First-principles data

1. CaCo2O4 (Pnma), Ni_{Co} center, 4c position, (x, y, z) = (0.06, 0.25, 0.39), growth chemical potentials minimizing the defect's E_form: r2SCAN with HSE06 band edges formation energy at the VBM for charge state +1 -0.87 eV, formation energy at the VBM for charge state 0 0.45 eV, formation energy at the VBM for charge state -1 2.20 eV
2. Dy3CuGeSe7 (P63), Va_{Se} center, 6c position, (x, y, z) = (0.09, 0.57, 0.75), growth chemical potentials minimizing the defect's E_form: r2SCAN with HSE06 band edges (remark: further charges may be stable) formation energy at the VBM for charge state +2 0.23 eV, formation energy at the VBM for charge state +1 1.03 eV, formation energy at the VBM for charge state 0 1.31 eV
3. K3B6O10Br (R3m), Br on O's site, site 9b at 0.22 0.78 0.49, in the growth that favours it most: r2SCAN with HSE06 band edges formation energy at the VBM for charge state +1 -0.01 eV, formation energy at the VBM for charge state 0 4.83 eV, formation energy at the VBM for charge state -1 8.29 eV
4. GaAl4P5 (Imm2), Si_{Al} center, 4d site at (0, 0.4, 0), at the chemical potential limit giving the lowest defect formation energy: r2SCAN with HSE06 band edges formation energy at the VBM for charge state +1 -1.24 eV, formation energy at the VBM for charge state 0 0.99 eV